Calculated properties

Compound  System  Theory  Remark  Result
C dangling bond (backed by three C, a C on a Si site of the top layer) with Sb in place of the C near the interface of SiO2 on the polar faces of 4H-SiC (model 4)  4H-SiC(0001) Si-face/SiO2, interface no. 1, 1.1 Å on the semiconductor side  DFT-HSE06  one site in one model  M_tot (spin) for charge state +2 0.00 μB; nearest-neighbor distance of the Sb atom, to C, charge state +2 2.025 Å; Q(Sb) from IAO analysis, charge state +2 1.52 e
W_Zn with added H near the a-HfO2/a-InGaZn4O7 interface  depth in a-HfO2 = 0.3 Å, relative to interface 1  DFT-HSE06  one site in one model; the passivant doesn't stay bonded at the defect; this method missed its lab check  isotropic 183W hyperfine parameter at the most spin-polarized atom in charge state +4 -161.4 MHz
Zn-doped Σ5 (310)[001] symmetric tilt grain boundary in bcc Mo  replacing Mo, 6.37 solute atoms per nm²  LAK + Landauer transport  the same calculation in r2SCAN missed its lab check on pure metals' clean boundaries; the solute changed the boundary's structure; may not be converged  Δγ_GB (specific resistance change from the clean GB) 0.649 fΩ m²; resistance-area product 1.35 fΩ m²; mean electron reflectivity 61.6 %; Landauer conductance per unit cross-sectional area 0.4554 ×10¹⁵ S/m²
4H-SiC  substitutional La impurity at the C site (LaC), 4H polytype, La on the hexagonal C site and relaxed off it, q = +2, 1 unpaired electron, carrier scattering excluded, averaged over directions  PBEsol (partly with r2SCAN force constants) + T-matrix and Boltzmann transport  the same calculation in r2SCAN missed its lab check on dopants that give free carriers; the defect's scattering is probably a little low; leaves out scattering by the defect's spin or reorientation; from a small supercell, whose images affect the defect strongly; sensitive to a small gap between the defect's levels  κ_L at 300 K with 1 × 10¹⁷ defects/cm³ 419 W/(m K); lattice thermal conductivity at 300 K for a defect concentration of 1 × 10¹⁸ cm⁻³ 383 W/(m K); lattice thermal conductivity (LTC) with 1 × 10^19 defects/cm^3 at T = 300 K 257 W/(m K); lattice heat conductivity for 1 × 10²⁰ defects per cubic centimetre at 300 K 96.1 W/(m K)
WBr5 + N2H4 → W(NH2NH)Br4 + HBr (gas-phase protonolysis)  -  transition-state theory with Eckart tunneling on PBE0-D3(BJ)//ωB97X-D3(BJ)  the same calculation in ωB97M-V missed its lab check on rates; overstated, as the saddle lies below the reactants; strong spin-orbit coupling is left out  log10(k_∞/cm³ molecule⁻¹ s⁻¹) at 100 °C -11.9; log10(k_∞/cm³ molecule⁻¹ s⁻¹) at 200 °C -12.6; log10(k_∞/cm³ molecule⁻¹ s⁻¹) at 300 °C -13.0; log10(k_∞/cm³ molecule⁻¹ s⁻¹) at 400 °C -13.2
Co impurity at the coincidence interface of (111)-oriented Ir and (0001)-oriented Ti  1 solute per 1.02 nm², 16:13 surface unit cell match, twist angle 13.9°, Ti strain 2.7% and 2.7%  RPBE  the same calculation in r2SCAN missed its lab check; an idealized interface, with no sites tried inside the Ti; the interface's composition is only metastable; a lower structure may exist; the conductor would break within itself first  Rice-Wang embrittlement energy per solute atom, signed negative for embrittlers and positive for cohesion enhancers, solute ending up on the Ti fracture surface -0.05 eV
amorphous multicomponent oxide with In, Ga and Zn cations in a mole ratio of 2:1:2  In atom (bonded to 6 O; 3.81 Å from the defect) at interstitial H (charge -1; as a hydroxyl; nearest metals Zn at 2.6 Å, Zn at 2.7 Å, In at 2.7 Å, Ga at 3.0 Å and Zn at 3.2 Å)  LAK on r2SCAN geometries  such values missed their lab check, which had only other elements; a learned potential made the glass; it may ionize in a larger cell; metals trap two of the electrons, and in HSE06 such forms are almost never as stable as charge +1; includes a lasting rearrangement of the glass; the sign means little, as η is near 1  indium-115 quadrupolar coupling C_Q 223 MHz
the aqueous cleavage of the Si-O bond of Si(OH)F2-OH by HF with H3PO4  3 further explicit waters, etchant at 1 mol/L, its parts already together, associative path  ωB97M-V/SMD//B3LYP-D4  this method missed its lab check; a structure keeps a stray imaginary mode  ΔG(TS3, Si–O cleavage) vs. separated reactants at 25 °C 22.5 kJ mol⁻¹
amorphous In-Ga oxide (In:Ga = 1:2)  Ga atom (bonded to 4 O; 2.87 Å from the defect) at interstitial H (charge -1; as a hydroxyl; nearest metals Ga at 2.4 Å, Ga at 2.6 Å, In at 2.7 Å, Ga at 2.9 Å and In at 2.9 Å)  DFT-r2SCAN  not checked against measurements; a learned potential made the glass; metals trap two of the electrons, and in HSE06 such forms are almost never as stable as charge +1; includes a lasting rearrangement of the glass; without the cell's charged background, about 0.2 eV higher per unit of positive charge; with the core hole its sign may differ  initial-state gallium 1s core-electron binding energy minus its mean value in the film without defects 0.20 eV; Ga 1s BE shift (initial state only, same atom, defective minus pristine) 0.01 eV
Ge–Si oxidation by H2SO5(aq) in SiGe modeled as the GeH(OH)2-SiH3 cluster  3 additional explicit waters, 1 M preassociated etchant, alternative (not the lowest) path, multistep oxidation  r2SCAN-D4/SMD//B3LYP-D4  this method missed its lab check; ωB97M-V's barriers for Ge and SiGe are far above those from measured etch rates  Δ‡G at 25 °C (greatest increase from the reactants or any preceding local minimum) 71.5 kJ mol⁻¹
AlN (10-10) face with all top aluminum sites singly occupied by NH2 and all top nitrogen sites singly occupied by hydrogen  C atom (in C5H7O2, which has no bond to the surface; bonded to 3 H and C; one of 2 alike) of reacted acetylacetone (enol) (split into C5H7O2 (with no bond to the surface) and H (on N)), 1.08 nm⁻² coverage  HSE06 ΔSCF on r2SCAN+rVV10 geometries  not checked against measurements; other products may be lower  ΔBE(C 1s) relative to the C bonded to 3 H and C in gaseous acacH, average of 2 such atoms -1.75 eV
sixfold-coordinated site on the α-AlF3 (01-12) surface  reaction Al* + 3 F* + 2 CH3COOH(g) → Al vacancy + AlF(CH3COO)2(g) + 2 HF(g) at a top Al atom (originally bonded to 6 F), surface unit cell of 1.92 nm²  r2SCAN+rVV10  this method missed its lab check on which materials etch  ΔE_rxn per atom removed (overall reaction) 5.31 eV
a 3-atom Ru cluster on Si(111), with one CH3 on each top Si atom  lowest form found, unreacted with the surface  DFT-PBEsol  the same calculation in r2SCAN+rVV10 missed its lab check; may include a change of the surface itself; an atom lies within the surface; the lowest form lies wholly beneath the top layer; the flat form isn't level  formation energy per atom with respect to bulk metal 0.77 eV; E_b/n relative to isolated gas-phase atoms (positive = bound) 6.99 eV
aqueous [NbOBr(OH)2(H2O)2]  distorted octahedral, singlet  B3LYP-D4/C-PCM with no outer waters  -  niobium–bromine bond length 2.672 Å; bond distance between niobium and the oxo oxygen 1.724 Å; shortest Nb–OH bond length 1.925 Å; max. niobium–hydroxide bond length r(Nb–OH) 1.939 Å; shortest Nb–OH2 bond length 2.281 Å; Nb–H2O bond length (max) 2.427 Å
S at a subsurface interstitial site of the Al/Ru-terminated RuAl(110) surface  1.3 S atoms/nm², lowest-energy site within 2.15 Å below the surface  BEEF-vdW on rescaled rev-vdW-DF2 geometries  the same calculation in rev-vdW-DF2 missed its lab check on pure metals; metastable, as a structure with a displaced host atom lies over 1 eV lower  sulfur absorption energy from H2S gas with release of H2 gas (positive = endothermic) 3.08 eV; E_rel with respect to S_ads 5.08 eV
single Si vacancy in the near-interface region of Si3N4 on (001)-oriented Si  2.5 Å on the Si side of interface 1, site bonded to 4 Si atoms  HISS  one site in one model; includes a wider rearrangement of the stack; the carrier is trapped on other atoms nearby; its rebonding leaves an atom further out short of a bond; not converged with the cell's size; the same calculation in HSE06 missed its lab check  defect level (+1/0) above E_V of silicon 0.71 eV; defect level (0/-1) above E_V of silicon 0.86 eV; defect level (-1/-2) above E_V of silicon 1.35 eV